Computed values

Compound & Symmetry & Case & Method & Remark & Result \\
\hline
Zr$_2$CN & P4/mmm & (1 1 0) slab, slab thickness = 4.6 Å & PBEsol & - & workfunction 2.54 eV \\
NiCdS$_2$ & P3m1 & Ga$_\text{Cd}$, doped with 11.1% gallium & PBE & doubtful: the average over energy may be far from the value at the Fermi level itself, and can even change the other way & density of states N(E) averaged over approximately E$_F$ ± 0.4 eV 0.673 states/eV per atom; degree of spin polarisation around E$_F$ -36.71 % \\
ordered Cd$_{0.2}$Zn$_{0.8}$Se & R3m & (11-20) slab, slab thickness = 6.2 Å & PBE & - & E$_{vac}$ − E$_{VBM}$ 5.69 eV \\
MgCdSe2 & P3m1 & - & r2SCAN & - & lattice parameter a 4.281 Å; lattice parameter c 6.950 Å \\
RuCuAl4 & R-3m & (11-20) surface, 4.1 Å film & SevenNet-l3i5 (machine-learned potential) & - & surface formation energy 1.30 J/m^2 \\
InNi$_2$Sb & Pmn2$_1$ & (0 1 0) slab, slab thickness = 12.2 Å & PET-OMat-S (machine-learned potential) & - & surface formation energy 1.00 J/m^2 \\
Zr2NbMoN4 & Pmm2 & Pb substituting for Nb, 1 in 4 & r2SCAN+rVV10 & - & density of states N(E) averaged over approximately E$_F$ ± 0.4 eV 0.333 states/eV per atom \\
InGa5N6 & P31m & - & HSE06@PBE & - & calculated minimum direct band gap 2.596 eV \\